DFT results

We ran PBEsol on HSE06 bands + SOC on c-BP and found that its isotropic average of the electron mobility at T = 300 K is 1400 cm²/(V s), its electron mobility parallel to the applied stress at 300 K is 1400 cm²/(V s), its μ_n (⊥ stress, avg., 300 K) is 1400 cm²/(V s), its hole mobility μ_h at 300 K (averaged over directions) is 1020 cm²/(V s), its 300 K mobility of holes in the loading direction is 1020 cm²/(V s) and its mean hole mobility transverse to the applied stress at 300 K is 1020 cm²/(V s). When it is measured, the electron mobility is 40 cm²/(V s) (300 K) and the hole mobility is 70 cm²/(V s) (300 K).